Simulation summary

- CH3C(O)2CHC(CH2)O adsorbed on the Ru (10-11) facet: rev-vdW-DF2 shortest C–Ru bond length between adsorbate and surface 2.16 Å, shortest O–Ru bond length between adsorbate and surface 2.02 Å, longest carbon-carbon bond length in the adsorbate 1.53 Å, longest C–O bond in the adsorbed species 1.45 Å